With hybrid DFT (HSE06), we obtain for monoclinic InAl₂As₂Sb (Pm) a lowest optical phonon frequency at Γ (imaginary shown as negative) of 34.45 cm-1. Calculations on LaPdSi (P-6m2) (+2.4% uniaxial strain along [1-100], other dimensions held) with PET-MAD-S 1.6 (machine-learned potential) yield a lowest optical phonon frequency at Γ (imaginary shown as negative) of 94.67 cm-1. With HSE06+D3(BJ), we obtain for trigonal ZrSnPtS₆ (P3m1) (+2.25% shear strain between [11-20] and [1-100]) a lowest optical phonon frequency at Γ (imaginary shown as negative) of 30.68 cm-1. Calculations on cubic ordered Mg₀.₈₇₅Zn₀.₁₂₅ (Fm-3m) with SOGGA yield a lowest optical phonon frequency at Γ (imaginary shown as negative) of 81.20 cm-1. Calculations on orthorhombic Mg₃Te₂Se (Immm) with SevenNet-l3i5 (machine-learned potential) yield a lowest optical phonon frequency at Γ (imaginary shown as negative) of 22.11 cm-1. With DFT (r2SCAN), we obtain for tetragonal Ti₂Co (I4/mmm) (at 4 GPa) a lowest optical phonon frequency at Γ (imaginary shown as negative) of 218.6 cm-1. With DFT-PBEsol, we obtain for monoclinic CuCdAlS₃ (Cm) (+2% biaxial strain in the (001) plane, other dimensions held) a lowest optical phonon frequency at Γ (imaginary shown as negative) of 62.60 cm-1. Calculations on BaSr3O4 (Pm-3m) (+1% biaxial strain in the (001) plane) with rigid-ion Morse (force field) yield a lowest optical phonon frequency at Γ (imaginary shown as negative) of 77.71 cm-1.